Computed values

HISS predicts that CoSeBr (C2/m) has an electron effective mass of 0.61 m_0.

LDA gives the (10-11) surface of Fe2Co3 (R-3m) (6.4 Å film) (remark: not the ground state) an electronic DOS in a window of about ±0.2 eV centered on the Fermi energy of 1.200 states/eV per atom, a spin polarization P close to the Fermi level of -57.38 % and a largest atomic spin magnetic moment of 2.858 μ_B.